Computed values

formula, symmetry, system, functional, remark, result
BP, "P-6m2, #187", "B_P^{0} (site 2 of 2), 36-atom cell, P-rich", LDA, doubtful: it includes the strain energy of another functional's geometry, formation energy 2.2 eV
Zn2STe(11-20), "R3m, #160", 4.0 Å film, PBEsol, -, surface energy 0.3 J/m2
AlGa2AsSb2, "Imm2, #44", -, SCAN, -, calculated band gap 0.1 eV
galena (PbS), Fm-3m, "(110) surface, 6.4 Å film", rSCAN, doubtful: it includes the strain energy of another functional's geometry, surface energy 0.7 J/m2
MoW2Si6, "C222, #21", "Nb_Mo, 1 in 4", r2SCAN, -, lattice constant a 4.608 Å; lattice constant b 7.973 Å; lattice constant c 6.578 Å; mean distance from the doped site to its 10 nearest neighbours 2.631 Å; change in volume per atom 0.643 %
NiHfSi, "F-43m, #216", -, PET-OMat-S (machine-learned potential), -, shear modulus (Hill average) 94.28 GPa; Young's modulus (Hill average) 236.3 GPa; elastic constant C11 293.8 GPa; elastic constant C12 92.59 GPa; elastic constant C44 90.29 GPa; Poisson's ratio (Hill average) 0.253
Ga2In5Al3As4Sb6, "Pm, #6", -, PBE, doubtful: it includes the strain energy of another functional's geometry, energy of mixing from In4GaAs2Sb3 and Al4GaAs2Sb3 in the Cm structure 7.490 meV/atom
YGaO3, C2/m, -, PBEsol, -, volume 13 Å³/atom
GeSi5N8, "Pm, #6", "Li_i^{0}, 28-atom cell", GFN1-xTB (tight binding), doubtful, calculated widest gap near the Fermi level 1.702 eV
Ni3Sn2Sb2, C2/m, "(001) surface, 10.1 Å film", LDA, -, density of states within about 0.2 eV of the Fermi level 0.536 states/eV per atom
Nb2SeS3Br4, "Cm, #8", "two-dimensional (2D) nanosheet, 1 layer", MACE-MPA-0+D3(BJ) (machine-learned potential), -, cleavage energy 0.4 J/m2
FeCsS2, "Imm2, #44", "N_S (6-fold site), 1 in 16", r2SCAN, -, calculated widest gap near the Fermi level 0.639 eV; calculated gap between filled and empty levels 0.232 eV